Co3Cr in I4/mmm, (100) slab, 5.2 Å thick by DFT (PBEsol) (remark: doubtful) => density of electronic states g(E) within roughly 0.2 eV on either side of the Fermi level 1.859 states/eV per atom, spin polarization near EF -11.43 %, largest atomic spin magnetic moment 1.593 Bohr magnetons